Task: estimate the rev-vdW-DF2 result for a neutral B vacancy in ScRh3B in Pm-3m (35-atom cell).
Answer: average DOS within approximately ±0.4 eV of the Fermi level 0.653 states/eV per atom

Task: estimate the r2SCAN+D3(BJ) result for cubic SrTl (1 1 0) in Pm-3m, No. 221 (11.4 Å thick film).
Answer: surface energy γ 0.67 J/m²

Task: estimate the r2SCAN result for stannite Cu2HgSiTe4 (1 0 0) (12.2 Å thick film) (remark: doubtful: it includes the strain energy of another functional's geometry).
Answer: surface energy γ 0.49 J/m²

Task: estimate the SG4 result for triclinic Ba2GaSnP in P-1, No. 2.
Answer: computed E_gap (HOMO-LUMO) 0.000 eV

Task: estimate the OFR2 result for a substitutional silver impurity at the hafnium site (Ag_Hf) (14-fold site) in orthorhombic Hf3AlN in Cmcm, No. 63 (1-in-18 replacement) (remark: doubtful: it includes the strain energy of another functional's geometry).
Answer: substitution energy E_sub 2.77 eV

Q: What does HSE06 give for tetragonal TiNi2Cu (1 1 0) in P4/mmm, No. 123 (4.3 Å thick film)?
A: The average DOS within approximately ±0.2 eV of the Fermi level is 0.347 states/eV per atom.

Q: What does mBEEF give for cubic Mn2IrSi in F-43m, No. 216 (remark: doubtful)?
A: The average DOS within approximately ±0.4 eV of the Fermi level is 0.504 states/eV per atom, the DOS spin polarization near E_F is 98.52 % and the maximum local spin moment is 3.303 μB.

Q: What does B1WC give for a substitutional gold impurity at the silicon site (Au_Si) in thortveitite-type Y2Si2O7 (1-in-6 replacement)?
A: The computed largest eigenvalue gap in the neighborhood of the Fermi level is 2.341 eV, the computed E_gap (HOMO-LUMO) is 1.821 eV, the total spin moment per cell is 1 μB and the maximum local spin moment is 0.481 μB.

Task: estimate the r2SCAN result for rhombohedral ordered Cd0.2Zn0.8Se0.4Te0.6 (11-20) in R3m, No. 160 (4.2 Å thick film).
Answer: electron affinity 3.04 eV

Q: What does PBEsol give for Pt substituting for Pd (11-fold site) in ZrPd6Si4 in P-6m2 (1 in 36)?
A: The average DOS within approximately ±0.4 eV of the Fermi level is 0.395 states/eV per atom.

Task: estimate the r2SCAN+rVV10 result for a neutral silver monovacancy (V_Ag) (8-fold site) in orthorhombic FeAg3F7 in Cmmm, No. 65 (33-atom simulation cell) (remark: not the ground state).
Answer: average DOS within approximately ±0.4 eV of the Fermi level 0.265 states/eV per atom, DOS spin polarization near E_F 79.73 %, total spin moment per cell 11 μB and maximum local spin moment 4.133 μB

Q: What does r2SCAN give for a substitutional zinc impurity at the platinum site (Zn_Pt) in hexagonal Mg4IrPtAl2 in P-6m2, No. 187 (1-in-4 replacement)?
A: The unit-cell edge length a is 4.338 Å, the c-axis length is 8.683 Å, the average of the 11 shortest interatomic distances from the doping site is 2.841 Å and the ΔV/V (per-atom volumes) is 0.761 %.

Q: What does HSE06 give for the (100) surface of MoRh4Pt4 in I4/mmm (8.2 Å film)?
A: The average DOS within approximately ±0.2 eV of the Fermi level is 0.819 states/eV per atom.

Q: What does MACE-MPA-0 (machine-learned potential) give for a substitutional chlorine impurity at the selenium site (Cl_Se) (site 4 of 4) in monoclinic HfZr2TaSe8 in C2/m, No. 12 (1-in-16 replacement) (remark: doubtful: it includes the strain energy of another functional's geometry)?
A: The substitution energy E_sub is -0.93 eV.

Q: What does PBEsol give for Co4Pd3Pt3Ni2 in P1?
A: The E_form is 0.01 eV per atom.

Task: estimate the PBEsol result for a substitutional nickel impurity at the cadmium site (Ni_Cd) in chalcopyrite CdGeAs2 in I-42d, No. 122 (1-in-8 replacement) (remark: doubtful: the moment doesn't fit the electron count, so bands are partly filled on this k-mesh).
Answer: computed E_gap (HOMO-LUMO) 0.000 eV

Q: What does PET-OMat-S (machine-learned potential) give for the (110) surface of OsSbTe in P21/c (8.9 Å film)?
A: The surface energy γ is 1.35 J/m².

Q: What does PBEsol give for the (110) surface of Sc5RhGa4 in P4/mmm (7.0 Å film)?
A: The computed bandgap energy is 0.00 eV.

Task: estimate the PBEsol result for a (101) film of YAuBi2 (about 8 Å thick ({112} on the underlying tetragonal axes), with P for the outermost Bi).
Answer: avg. NN distance r_NN 2.840 Å, vertical distance between the top and bottom atoms 6.342 Å and distance from a substituted site to the nearest host atom in the film 2.471 Å

Task: estimate the PBEsol result for a substitutional bromine impurity at the tellurium site (Br_Te) (site 2 of 3) in trigonal PtPd2Te6 in P-3m1, No. 164 (1-in-24 replacement).
Answer: average DOS within approximately ±0.4 eV of the Fermi level 0.454 states/eV per atom

Task: estimate the PET-OMat-S (machine-learned potential) result for monoclinic MgCd3Zn2S6 in Cm, No. 8.
Answer: E_form -0.82 eV per atom

Q: What does PBEsol give for orthorhombic La2PtCuGe4 (0 1 0) in Amm2, No. 38 (10.9 Å thick film)?
A: The average DOS within approximately ±0.2 eV of the Fermi level is 0.480 states/eV per atom.

Q: What does HSE06 give for a substitutional bromine impurity at the chlorine site (Br_Cl) (site 3 of 3) in monoclinic Pb2PdCl6 in P2_1/c, No. 14 (8.33% Br-doped)?
A: The computed largest eigenvalue gap in the neighborhood of the Fermi level is 2.962 eV and the computed E_gap (HOMO-LUMO) is 2.962 eV.

Q: What does BEEF-vdW give for monoclinic Ti2Fe3Pt4 (0 0 1) in C2/m, No. 12 (7.7 Å thick film) (remark: doubtful: it includes the strain energy of another functional's geometry)?
A: The surface energy γ is 2.15 J/m².